r2SCAN gives tetragonal CaCu₂In₉ (#141) an interband ε2 (0.5 eV) of 161, an interband ε2 (0.75 eV) of 116, an interband ε2 (1 eV) of 91, an interband ε2 (1.25 eV) of 67, an interband ε2 (1.5 eV) of 47 and an interband ε2 (2 eV) of 25.
r2SCAN predicts that NbIr2Cu (I4/mmm) has an interband ε2 (3 eV) of 26 and an interband ε2 (5 eV) of 12.
r2SCAN gives tetragonal MgRuSn₄ (#140) an interband ε2 (3 eV) of 26 and an interband ε2 (5 eV) of 9.7.
r2SCAN gives CuTiS2 (R3m) an interband ε2 (3 eV) of 11 and an interband ε2 (5 eV) of 5.8.
r2SCAN gives tetragonal Ag₅Zn₄Ga (#123) an interband ε2 (0.5 eV) of 66, an interband ε2 (0.75 eV) of 33, an interband ε2 (1 eV) of 16, an interband ε2 (1.25 eV) of 12, an interband ε2 (1.5 eV) of 12 and an interband ε2 (2 eV) of 13.
r2SCAN gives orthorhombic AgIn₂Ga (#38) an interband ε2 (3 eV) of 7.7 and an interband ε2 (5 eV) of 2.1.
r2SCAN predicts that MgCu5Al7 (Imm2) has an interband ε2 (0.5 eV) of 93, an interband ε2 (0.75 eV) of 81, an interband ε2 (1 eV) of 67, an interband ε2 (1.25 eV) of 46, an interband ε2 (1.5 eV) of 37 and an interband ε2 (2 eV) of 37.
r2SCAN gives CuAu4Zn5 (P4/mmm) an interband ε2 (0.5 eV) of 83, an interband ε2 (0.75 eV) of 33, an interband ε2 (1 eV) of 13, an interband ε2 (1.25 eV) of 7.3, an interband ε2 (1.5 eV) of 5.3 and an interband ε2 (2 eV) of 8.1.
r2SCAN predicts that orthorhombic Sc₂RhGa₃ (#69) has an interband ε2 (3 eV) of 15 and an interband ε2 (5 eV) of 11.
r2SCAN predicts that orthorhombic Ba₂Au₃Zn₂ (#63) has an interband ε2 (3 eV) of 6.0 and an interband ε2 (5 eV) of 5.1.
r2SCAN predicts that GaHf3N2 (P63/mmc) has an interband ε2 (3 eV) of 12 and an interband ε2 (5 eV) of 5.4.
r2SCAN predicts that tetragonal Y₂Ga₉Al (#123) has an interband ε2 (3 eV) of 12 and an interband ε2 (5 eV) of 4.5.